Simulation summary

tetragonal CrS2 [I-42d] / r2SCAN+rVV10 / highest magnetic moment on any atom 2.10 μB / magnetisation μ0M 0.35 T / magnitude of the spin polarization at the Fermi level 100 % / E(lowest non-FM order) − E(FM) 89 meV per magnetic atom
Cu2Ni7O12 [C2/m] / r2SCAN+U / highest magnetic moment on any atom 1.66 μB / magnetisation μ0M 0.00 T / E(lowest non-FM order) − E(FM) -95 meV per magnetic atom
tetragonal Al6Co7 [I4/mmm] / GGA-PBEsol (remark: the magnetic order is undecided) / highest magnetic moment on any atom 1.35 μB / magnetisation μ0M 0.00 T / magnitude of the spin polarization at the Fermi level 0.00 % / E(lowest non-FM order) − E(FM) -1 meV per magnetic atom
orthorhombic Ir5NiCo4 [Amm2] / r²SCAN / highest magnetic moment on any atom 2.19 μB / magnetisation μ0M 1.08 T / magnitude of the spin polarization at the Fermi level 35 % / E(lowest non-FM order) − E(FM) 81 meV per magnetic atom
orthorhombic GaNiO3 [Imma] / r2SCAN+U / highest magnetic moment on any atom 1.34 μB / magnetisation μ0M 0.23 T / magnitude of the spin polarization at the Fermi level 100 % / E(lowest non-FM order) − E(FM) 5 meV per magnetic atom
Pd2C [Cmcm] / r²SCAN (remark: the magnetic order is undecided) / highest magnetic moment on any atom 0.29 μB / magnetisation μ0M 0.15 T / magnitude of the spin polarization at the Fermi level 44 % / E(lowest non-FM order) − E(FM) 0.0 meV per magnetic atom
tetragonal SnZnAu3Fe3Mo [P4mm] / r²SCAN (remark: the magnetic order is undecided) / highest magnetic moment on any atom 3.12 μB / magnetisation μ0M 0.66 T / magnitude of the spin polarization at the Fermi level 25 % / E(lowest non-FM order) − E(FM) 0.0 meV per magnetic atom
orthorhombic FeVP [Pnma] / r²SCAN / highest magnetic moment on any atom 0.66 μB / magnetisation μ0M 0.00 T / magnitude of the spin polarization at the Fermi level 0.00 % / E(lowest non-FM order) − E(FM) -7 meV per magnetic atom
orthorhombic HgAu3V10Nb2 [Fmm2] / r²SCAN (remark: the magnetic order is undecided) / highest magnetic moment on any atom 1.53 μB / magnetisation μ0M 0.00 T / magnitude of the spin polarization at the Fermi level 0.00 % / E(lowest non-FM order) − E(FM) -85 meV per magnetic atom
monoclinic TcCrNa2O6 [P21/c] / r2SCAN+U / highest magnetic moment on any atom 2.08 μB / magnetisation μ0M 0.00 T / E(lowest non-FM order) − E(FM) -145 meV per magnetic atom
orthorhombic NiCu2F8 [Pbcn] / r2SCAN+U / highest magnetic moment on any atom 1.65 μB / magnetisation μ0M 0.00 T / E(lowest non-FM order) − E(FM) -138 meV per magnetic atom
tetragonal Al2AgCr [P4/mmm] / r²SCAN / highest magnetic moment on any atom 3.02 μB / magnetisation μ0M 0.00 T / magnitude of the spin polarization at the Fermi level 0.00 % / E(lowest non-FM order) − E(FM) -122 meV per magnetic atom
hexagonal NiFeGe / r²SCAN / highest magnetic moment on any atom 2.79 μB / magnetisation μ0M 0.00 T / magnitude of the spin polarization at the Fermi level 0.00 % / E(lowest non-FM order) − E(FM) -50 meV per magnetic atom
hexagonal Fe3Mn2Ge [P63/mmc] / r²SCAN (remark: the magnetic order is undecided) / highest magnetic moment on any atom 3.71 μB / magnetisation μ0M 2.11 T / magnitude of the spin polarization at the Fermi level 14 % / E(lowest non-FM order) − E(FM) 3 meV per magnetic atom
hexagonal CrScS3 [P6322] / r²SCAN / highest magnetic moment on any atom 2.60 μB / magnetisation μ0M 0.00 T / E(lowest non-FM order) − E(FM) -103 meV per magnetic atom
LaVS4 [P21/c] / r2SCAN+rVV10 / highest magnetic moment on any atom 1.60 μB / magnetisation μ0M 0.00 T / E(lowest non-FM order) − E(FM) -9 meV per magnetic atom
trigonal GaZn2Mn3 [P-3m1] / r²SCAN (remark: the magnetic order is undecided) / highest magnetic moment on any atom 3.76 μB / magnetisation μ0M 0.46 T / magnitude of the spin polarization at the Fermi level 19 % / E(lowest non-FM order) − E(FM) -1 meV per magnetic atom
cubic AlZr6Ge [F4132] / r²SCAN / highest magnetic moment on any atom 0.11 μB / magnetisation μ0M 0.09 T / magnitude of the spin polarization at the Fermi level 9 % / E(lowest non-FM order) − E(FM) 5 meV per magnetic atom
trigonal Bi5SnMn2La [P3m1] / r2SCAN+rVV10 / highest magnetic moment on any atom 4.27 μB / magnitude of the spin polarization at the Fermi level 12 %
orthorhombic ZrCu2GeO6 [Ibca] / r²SCAN / highest magnetic moment on any atom 0.67 μB / magnetisation μ0M 0.00 T / E(lowest non-FM order) − E(FM) -9 meV per magnetic atom
tetragonal Fe5Cu2Ag2NaSe10 [I-4] / r2SCAN+U / highest magnetic moment on any atom 3.69 μB / magnetisation μ0M 0.00 T / E(lowest non-FM order) − E(FM) -230 meV per magnetic atom
tetragonal Au3Mn2Si [P4/nmm] / r²SCAN (remark: the magnetic order is undecided) / highest magnetic moment on any atom 4.17 μB / magnetisation μ0M 0.00 T / magnitude of the spin polarization at the Fermi level 0.00 % / E(lowest non-FM order) − E(FM) -4 meV per magnetic atom
tetragonal Ag3Ni [P4/nmm] / r²SCAN (remark: the magnetic order is undecided) / highest magnetic moment on any atom 0.71 μB / magnetisation μ0M 0.11 T / magnitude of the spin polarization at the Fermi level 45 % / E(lowest non-FM order) − E(FM) 0.0 meV per magnetic atom
tetragonal NbTi2O5 [P4/mmm] / r2SCAN+U (remark: the magnetic order is undecided) / highest magnetic moment on any atom 1.01 μB / magnetisation μ0M 0.11 T / magnitude of the spin polarization at the Fermi level 100 %